First-principles data

The initial uptake of (cyclopentadienyl)trimethoxohafnium after the inhibitor (dimethylamino)trimethylsilane (100 Pa; a full layer wherever it stays) on bare W(110) versus amorphous SiO2 with 4.1 OH per nm² (precursor at 10 Pa) was studied in transition-state theory on optB88-vdW//r2SCAN+rVV10 (no better than guessing on published processes) (remark: r2SCAN+rVV10 missed its lab check on sticking probabilities; first steps on ideal surfaces, not a film's selectivity; one patch of a glass that a learned potential made; the slab has a lower form; this approach missed its lab check on selectivity; uptake on SiO2 is rough; uptake on W(110) is rough), where its log10 of the uptake rate on W(110) over that on SiO2 (150 °C) equals 5.7 and its log10 of the uptake rate on W(110) over that on SiO2 (250 °C) equals 4.6.